β-phase Si3N4 (0001) surface with areal densities of 6.0 NH2/nm² and 6.0 NH/nm², band of the antisymmetric Si-N stretch of NH bonded to two Si (one mode per cell) at the reacting site after the step N-H* + HfBr4 → N-HfBr3* + HBr, A_cell = 1.5 nm²; rev-vdW-DF2 (remark: the product may have lower forms); average length of the stretching bonds 1.713 Å
α-cristobalite SiO2(101) with 4.9 single silanols per nm², band of the O-H stretch of hydrogen-bonded OH bonded to Si (the lower in wavenumber of 2 such; one mode per cell) at the reacting site after the step O-H* + Hf(OiPr)4 → O-Hf(OiPr)3* + iPrOH, 1.6 nm² cell; PBEsol (remark: another conformer than in r2SCAN+rVV10; the product may have lower forms); average length of the stretching bonds 1.013 Å
a-InGaZnO4 surface at a coverage of 6.9 OH/nm², band of the Zn-O stretch of O bonded to Al and two Zn (2 modes per cell) at the reacting site after the step O-H* + O-AlCl2* → (O)2AlCl* + HCl (earlier: AlCl3 monomer binds at O-H and loses Cl as HCl), A_cell = 1.2 nm²; PBEsol (remark: one small patch, and a learned potential made the glass; other bonds also changed, which the equation doesn't show; the product may have lower forms); average length of the stretching bonds 1.926 Å